{"formula": "FeSc₃O₆", "sg": "Cm", "xc": "HSE06", "calculated E_gap [eV]": 4.49}
{"formula": "Cs5Rb3Pt4", "sg": "Pm", "xc": "HSE06", "calculated E_gap [eV]": 2.36}